1. rutile phase of TiO2, (001) film strained 25% of the way to the lattice of MoO2, space group I212121: DD-PBE0 on r2SCAN+rVV10 geometries (remark: not checked against measurements; its symmetry isn't settled) calculated electronic band gap 3.09 eV